First-principles data

Q: What does rev-vdW-DF2 on r2SCAN+rVV10 geometries give for one Xe atom in GeSe2 (amorphous) (at one cell's bottleneck, in a ring of 10 Ge and 10 Se atoms, centred 2.48 Å from the nearest atom of the undisturbed glass, closest contact Xe to Se 3.20 Å) (remark: not checked against measurements; a learned potential made the glass; the top is approximate, as no saddle converged)?
A: The permeation activation energy EP (maximum along the most favorable pathway through the glass, measured from the free gas) is 0.67 eV and the overall diffusion barrier along the optimal minimum-energy path (MEP) through the glass, referenced to the lowest-energy site is 0.86 eV.

Task: estimate the rev-vdW-DF2 on r2SCAN+rVV10 geometries result for one N2 molecule in silicon-rich a-SiN:H ([H] = 13 at.%, cell composition Si52N56H16) (at one cell's bottleneck, in a ring of 6 Si and 3 N atoms, centred 1.44 Å from the nearest atom of the undisturbed glass, closest contact N to N 2.18 Å) (remark: not checked against measurements; the glass is a bond-switching model; for the intact gas, which may also react with the glass; the gas is partly an ion, which semilocal DFT favours).
Answer: permeation activation energy EP (maximum along the most favorable pathway through the glass, measured from the free gas) 4.56 eV and overall diffusion barrier along the optimal minimum-energy path (MEP) through the glass, referenced to the lowest-energy site 4.21 eV

Q: What does r2SCAN+rVV10 give for one H2 molecule in Zr2Al2O7 (amorphous) (at one cell's bottleneck, in a ring of 2 Al, 3 Zr and 5 O atoms, centred 1.23 Å from the nearest atom of the undisturbed glass, closest contact H to O 1.71 Å) (remark: not checked against measurements; a learned potential made the glass; bonds of the glass change; for the intact gas, which may also react with the glass; one of the path's saddles is unconfirmed, so the barrier may be too low; a lower path may be missing)?
A: The permeation activation energy EP (maximum along the most favorable pathway through the glass, measured from the free gas) is 2.25 eV, the overall diffusion barrier along the optimal minimum-energy path (MEP) through the glass, referenced to the lowest-energy site is 1.89 eV and the ZPVE contribution to the permeation energy barrier is 0.18 eV.

Task: estimate the r2SCAN on r2SCAN+rVV10 geometries result for one Xe atom in amorphous Si46N32C26H28 (SiCN:H, [H] = 21 at.%) (at one cell's bottleneck, in a ring of 10 Si, 6 C and 4 N atoms, centred 1.83 Å from the nearest atom of the undisturbed glass, closest contact Xe to H 2.49 Å) (remark: not checked against measurements; the glass is a bond-switching model).
Answer: permeation activation energy EP (maximum along the most favorable pathway through the glass, measured from the free gas) 2.05 eV

Task: estimate the r2SCAN on r2SCAN+rVV10 geometries result for one Ne atom in MgAl2O4 (amorphous) (at one cell's bottleneck, in a ring of 5 Al and 5 O atoms, centred 1.16 Å from the nearest atom of the undisturbed glass, closest contact Ne to Al 2.15 Å) (remark: not checked against measurements; a learned potential made the glass; bonds of the glass change).
Answer: permeation activation energy EP (maximum along the most favorable pathway through the glass, measured from the free gas) 2.97 eV and overall diffusion barrier along the optimal minimum-energy path (MEP) through the glass, referenced to the lowest-energy site 2.45 eV

Task: estimate the r2SCAN+rVV10 result for one He atom in Na2Si2O5 (amorphous) (at one cell's bottleneck, in a ring of 2 Na, 5 Si and 7 O atoms, centred 1.22 Å from the nearest atom of the undisturbed glass, closest contact He to O 2.36 Å) (remark: not checked against measurements; a learned potential made the glass; bonds of the glass change).
Answer: permeation activation energy EP (maximum along the most favorable pathway through the glass, measured from the free gas) 0.34 eV, overall diffusion barrier along the optimal minimum-energy path (MEP) through the glass, referenced to the lowest-energy site 0.36 eV and ZPVE contribution to the permeation energy barrier 0.04 eV

Q: What does PBE0-D3(BJ) on r2SCAN+rVV10 geometries give for one He atom in Sc2O3 (amorphous) (at one cell's bottleneck, in a ring of 4 Sc and 4 O atoms, centred 1.5 Å from the nearest atom of the undisturbed glass, closest contact He to O 2.04 Å) (remark: not checked against measurements; a learned potential made the glass)?
A: The permeation activation energy EP (maximum along the most favorable pathway through the glass, measured from the free gas) is 1.34 eV and the overall diffusion barrier along the optimal minimum-energy path (MEP) through the glass, referenced to the lowest-energy site is 0.85 eV.

Task: estimate the r2SCAN+rVV10 result for one HCl molecule in GeS2 (amorphous) (at the limiting aperture of a single model cell, centered 2.56 Å from the closest atom of the undeformed glass, with a nearest contact of 1.97 Å from diffusant H to network S) (remark: not checked against measurements; a learned potential made the glass; for the intact gas, which may also react with the glass).
Answer: permeation activation energy EP (maximum along the most favorable pathway through the glass, measured from the free gas) 0.58 eV, overall diffusion barrier along the optimal minimum-energy path (MEP) through the glass, referenced to the lowest-energy site 1.03 eV and ZPVE contribution to the permeation energy barrier 0.04 eV

Q: What does PBE0-D3(BJ) on r2SCAN+rVV10 geometries give for one Kr atom in La2Si2O7 (amorphous) (at the limiting aperture of a single model cell, centered 1.67 Å from the closest atom of the undeformed glass, with a nearest contact of 2.85 Å from diffusant Kr to network O) (remark: not checked against measurements; a learned potential made the glass; bonds of the glass change; a lower path may be missing; the top is approximate, as no saddle converged)?
A: The permeation activation energy EP (maximum along the most favorable pathway through the glass, measured from the free gas) is 3.03 eV and the overall diffusion barrier along the optimal minimum-energy path (MEP) through the glass, referenced to the lowest-energy site is 2.02 eV.

Task: estimate the r2SCAN on r2SCAN+rVV10 geometries result for one N2 molecule in a-SiOₓ (x = 1.5, Si44O66 model) (at one cell's bottleneck, in a ring of 8 Si and 6 O atoms, centred 2.07 Å from the nearest atom of the undisturbed glass, closest contact N to O 2.44 Å) (remark: not checked against measurements; the glass is a bond-switching model; the top is approximate, as no saddle converged).
Answer: permeation activation energy EP (maximum along the most favorable pathway through the glass, measured from the free gas) 1.61 eV and overall diffusion barrier along the optimal minimum-energy path (MEP) through the glass, referenced to the lowest-energy site 1.66 eV

Q: What does r2SCAN on r2SCAN+rVV10 geometries give for one Ar atom in SnO2 (amorphous) (at one cell's bottleneck, in a ring of 5 Sn and 5 O atoms, centred 1.1 Å from the nearest atom of the undisturbed glass, closest contact Ar to O 2.54 Å) (remark: not checked against measurements; a learned potential made the glass; bonds of the glass change; a lower path may be missing)?
A: The permeation activation energy EP (maximum along the most favorable pathway through the glass, measured from the free gas) is 5.33 eV and the overall diffusion barrier along the optimal minimum-energy path (MEP) through the glass, referenced to the lowest-energy site is 3.15 eV.

Q: What does PBE0-D3(BJ) on r2SCAN+rVV10 geometries give for one N2 molecule in InGaZnO4 (amorphous) (at the limiting aperture of a single model cell, centered 1.25 Å from the closest atom of the undeformed glass, with a nearest contact of 2.21 Å from diffusant N to network O) (remark: not checked against measurements; a learned potential made the glass; bonds of the glass change; what the saddle joins is unconfirmed; the barrier is only a lower bound for its path; a lower path may be missing)?
A: The permeation activation energy EP (maximum along the most favorable pathway through the glass, measured from the free gas) is 4.49 eV and the overall diffusion barrier along the optimal minimum-energy path (MEP) through the glass, referenced to the lowest-energy site is 3.95 eV.

Q: What does r2SCAN+rVV10 give for one He atom in As2Se3 (amorphous) (at the limiting aperture of a single model cell, centered 1.68 Å from the closest atom of the undeformed glass, with a nearest contact of 2.70 Å from diffusant He to network As) (remark: not checked against measurements; a learned potential made the glass; a lower path may be missing)?
A: The permeation activation energy EP (maximum along the most favorable pathway through the glass, measured from the free gas) is 0.55 eV, the overall diffusion barrier along the optimal minimum-energy path (MEP) through the glass, referenced to the lowest-energy site is 0.53 eV and the ZPVE contribution to the permeation energy barrier is 0.04 eV.

Task: estimate the rev-vdW-DF2 on r2SCAN+rVV10 geometries result for one N2 molecule in Y2O3 (amorphous) (remark: not checked against measurements; a learned potential made the glass; in some cells the gas is partly an ion, which semilocal DFT favours, or a lower path may be missing, or one of the path's saddles is unconfirmed, so the barrier may be too low).
Answer: gas permeation barrier, taken as the maximum insertion energy along the easiest path through the glass with respect to the free gas (median of 5 supercells) 3.30 eV

Task: estimate the rev-vdW-DF2 on r2SCAN+rVV10 geometries result for one triplet O2 molecule in amorphous ZrSiO4 (at one cell's bottleneck, in a ring of 2 Zr, 4 Si and 6 O atoms, centred 1.7 Å from the nearest atom of the undisturbed glass, closest contact O to O 2.41 Å) (remark: not checked against measurements; a learned potential made the glass; the search can miss sites where the gas takes an electron or reacts).
Answer: permeation activation energy EP (maximum along the most favorable pathway through the glass, measured from the free gas) 2.17 eV and overall diffusion barrier along the optimal minimum-energy path (MEP) through the glass, referenced to the lowest-energy site 2.34 eV

Q: What does r2SCAN+rVV10 give for one triplet O2 molecule in amorphous CaMgSi2O6 (at one cell's bottleneck, in a ring of 2 Ca, 1 Mg, 3 Si and 6 O atoms, centred 1.74 Å from the nearest atom of the undisturbed glass, closest contact O to O 2.30 Å) (remark: not checked against measurements; a learned potential made the glass; bonds of the glass change; the search can miss sites where the gas takes an electron or reacts; a lower path may be missing)?
A: The permeation activation energy EP (maximum along the most favorable pathway through the glass, measured from the free gas) is 2.76 eV, the overall diffusion barrier along the optimal minimum-energy path (MEP) through the glass, referenced to the lowest-energy site is 2.43 eV and the ZPVE contribution to the permeation energy barrier is 0.05 eV.